Simulation summary

compound	case	functional	remark	result
amorphous Si3N4 with 4.3 NH2 and 4.3 NH per nm²	reaction N-H* + GeH4 → N-GeH3* + H2, 1.16 nm² cell, gas at 10 Pa	transition-state theory on ωB97M-V//r²SCAN+rVV10	not checked against measurements; its edge-sharing tetrahedra may be unusually reactive; one patch of a glass that a learned potential made; the slab has a lower form	base-10 logarithm of the product desorption rate constant in s⁻¹ at 250 °C 12.8
amorphous HfO2 with 6.7 OH per nm²	reaction O-H* + HfCl4 → O-HfCl3* + HCl at a full inhibitor layer of trimethoxy(phenyl)silane (bound by SiPh(OMe)3 + H* → SiC8H11O2* + CH4O; 2.5 per nm²), less one molecule per cell,, 1.19 nm² cell, gas at 10 Pa	transition-state theory on r²SCAN+rVV10	not checked against measurements; one patch of a glass that a learned potential made; the reference layer relaxed to a lower form; with estimated vibrations	base-10 logarithm of the product desorption rate constant in s⁻¹ at 250 °C 10.5; log10 of the reaction probability at 250 °C 0.0
amorphous SiO₂ film surface with an areal OH density of 4.1/nm²	reaction [CH3O3S]* + Ru(tmm)(CO)3 → [CH3O3S]Ru(tmm)(CO)2* + CO (Ru(tmm)(CO)3 = tricarbonyl(trimethylenemethane)ruthenium) at a full inhibitor layer of methanesulfonic acid (bound by MeSO3H + OH* → CH3SO3* + H2O; 3.4 per nm²), 1.45 nm² slab cell, gas phase at 10 Pa	transition-state theory on optB88-vdW//r²SCAN+rVV10	not checked against measurements; one patch of a glass that a learned potential made; the slab has a lower form; with estimated vibrations	base-10 logarithm of the product desorption rate constant in s⁻¹ at 250 °C 12.9
Cu₂O(100) surface bearing 5.6 bridging OH groups per nm², representing the native oxide of copper	reaction C6H11O* + H* → C6H12O at a full inhibitor layer of 3-hexyne (bound by hexyne + H* → C6H11*; 2.8 per nm²), slab cell with a surface area of 1.43 nm²	transition-state theory on r²SCAN+rVV10	this method missed its lab check on layers' densities and losses	base-10 logarithm of the product desorption rate constant in s⁻¹ at 250 °C 5.5
clean TiN (100) facet	reaction C6H6N* + H2 → aniline + H* at a full inhibitor layer of aniline (bound by aniline → C6H6N* + ½ H2; 4.5 per nm²), 1.78 nm² slab cell, gas phase at 10 Pa	transition-state theory on r²SCAN+rVV10	this method missed its lab check on layers' densities and losses	base-10 logarithm of the product desorption rate constant in s⁻¹ at 250 °C 3.4; log10 of the reaction probability at 250 °C -13.7
amorphous Ta₂O₅ film surface with an areal OH density of 4.7/nm²	reaction C6H6N* + H2 → aniline + H* at a full inhibitor layer of aniline (bound by aniline + OH* → C6H6N* + H2O; 3.9 per nm²), 1.27 nm² slab cell, gas phase at 10 Pa	transition-state theory on r²SCAN+rVV10	this method missed its lab check on layers' densities and losses; one patch of a glass that a learned potential made; the slab has a lower form	base-10 logarithm of the product desorption rate constant in s⁻¹ at 250 °C 12.0; log10 of the reaction probability at 250 °C -14.5
Si(100)-(2×1), with one H on each dimer atom	reaction Ru(chd)(CO)3 → Ru(chd)(CO)2* + CO (Ru(chd)(CO)3 = tricarbonyl(1,3-cyclohexadiene)ruthenium), 1.18 nm² cell, gas at 10 Pa	transition-state theory on HSE06-D3(BJ)//r²SCAN+rVV10	not checked against measurements	base-10 logarithm of the product desorption rate constant in s⁻¹ at 250 °C 12.7
amorphous TiO₂ film surface with an areal OH density of 4.1/nm²	reaction C4H12NOSi* + H2 → C4H13NOSi + H* at a full inhibitor layer of bis(dimethylamino)dimethylsilane (bound by SiMe2(NMe2)2 + H* → SiC4H12N* + C2H7N; 2.0 per nm²), 1.46 nm² slab cell, gas phase at 10 Pa	transition-state theory on r²SCAN+rVV10	this method missed its lab check on layers' densities and losses; one patch of a glass that a learned potential made	base-10 logarithm of the product desorption rate constant in s⁻¹ at 250 °C 9.7; log10 of the reaction probability at 250 °C -20.8
clean (111) facet of Cu	reaction C2H5* + H2 → C2H6 + H* at a full inhibitor layer of iodoethane (bound by EtI → C2H5* + I*; 2.7 per nm²), 1.48 nm² slab cell, gas phase at 10 Pa	transition-state theory on r²SCAN+rVV10	this method missed its lab check on layers' densities and losses	base-10 logarithm of the product desorption rate constant in s⁻¹ at 250 °C 11.1; log10 of the reaction probability at 250 °C -6.6
amorphous Si₂N₂O surface terminated with 1.7 NH₂, 3.4 OH and 3.4 NH groups per nm²	reaction O-H* + SiMe3(NMe2) → O-SiMe3* + HNMe2 (SiMe3(NMe2) = (dimethylamino)trimethylsilane), 1.18 nm² slab cell, gas phase at 10 Pa	transition-state theory on optB88-vdW//r²SCAN+rVV10	not checked against measurements; its edge-sharing tetrahedra may be unusually reactive; one patch of a glass that a learned potential made; the slab has a lower form	base-10 logarithm of the product desorption rate constant in s⁻¹ at 250 °C 12.4
amorphous InGaZnO4 with 6.9 OH per nm²	reaction Mo(CO)6 → Mo(CO)5* + CO, 1.16 nm² cell, gas at 10 Pa	transition-state theory on optB88-vdW//r²SCAN+rVV10	not checked against measurements; one patch of a glass that a learned potential made; the slab has a lower form	base-10 logarithm of the product desorption rate constant in s⁻¹ at 250 °C 13.0
Ge(100)-(2×1):H with one H per dimer atom	reaction Ge-H* + SiMe3(NMe2) → Ge-SiMe3* + HNMe2 (SiMe3(NMe2) = (dimethylamino)trimethylsilane), 1.28 nm² slab cell, gas phase at 10 Pa	transition-state theory on ωB97M-V//r²SCAN+rVV10	not checked against measurements	base-10 logarithm of the product desorption rate constant in s⁻¹ at 250 °C 13.0
hydroxylated monoclinic ZrO₂ (-111) surface with a bridging OH density of 4.5 nm⁻²	reaction C4H9S* + H2O → BuSH + OH* at a full inhibitor layer of butanethiol (bound by BuSH + OH* → C4H9S* + H2O; 3.0 per nm²), 1.33 nm² slab cell, gas phase at 10 Pa	transition-state theory on r²SCAN+rVV10	this method missed its lab check on layers' densities and losses	base-10 logarithm of the product desorption rate constant in s⁻¹ at 250 °C 8.9; log10 of the reaction probability at 250 °C -2.8
amorphous Al2O3 with 7.2 OH per nm²	reaction O-H* + SiH3(nBu) → O-SiH2(nBu)* + H2 (SiH3(nBu) = butylsilane), 1.11 nm² cell, gas at 10 Pa	transition-state theory on HSE06-D3(BJ)//r²SCAN+rVV10	not checked against measurements; one patch of a glass that a learned potential made; the slab has a lower form	base-10 logarithm of the product desorption rate constant in s⁻¹ at 250 °C 12.9
clean (0001) facet of Co	reaction [C2H5O]* + HfCl4 → Cl* + [C2H5O]HfCl3 at a full inhibitor layer of ethanol (bound by EtOH → C2H5O* + ½ H2; 5.4 per nm²), 1.47 nm² slab cell, gas phase at 10 Pa	transition-state theory on optB88-vdW//r²SCAN+rVV10	not checked against measurements; with estimated vibrations	base-10 logarithm of the product desorption rate constant in s⁻¹ at 250 °C 12.1
H-covered Si₀.₅Ge₀.₅(100)-(2×1) in which both atoms of every dimer carry one H each	reaction Ge-H* + SiH4 → Ge-SiH3* + H2, 1.22 nm² slab cell, gas phase at 10 Pa	transition-state theory on ωB97M-V//r²SCAN+rVV10	not checked against measurements; one random arrangement of the alloy	base-10 logarithm of the product desorption rate constant in s⁻¹ at 250 °C 12.5